Na2BrCl (space group Cmmm) by MS1 (remark: doubtful: the cell and its end members may not have kept one structure) → formation energy referenced to the P42/mnm phases of NaBr and NaCl 2.647 meV atom⁻¹